| formula | symmetry | functional | result |
|---|---|---|---|
| Al4 Ga1 In1 N6 | P3m1, No. 156 | DFT (PBEsol) | bulk modulus 184 GPa |
| Ag1 Ga1 Hg2 Te4 | I-42m, No. 121 | WC | theoretical band gap 0.00 eV |
| Al5 As3 P2 | Imm2, No. 44 | DFT (PBEsol) | energy of formation -0.49 eV/atom |
| Cs1 F6 K1 Se1 | P312, No. 149 | PBEsol+D3(BJ) | volume 21.3 Å³/atom |